We ran r²SCAN+rVV10 on BaCdO2 (P3121, trigonal) and found that its heat of formation is -2.03 eV per atom.

When KNi4O8 (P2/m, monoclinic) is calculated with r²SCAN+U, the heat of formation is -0.98 eV per atom.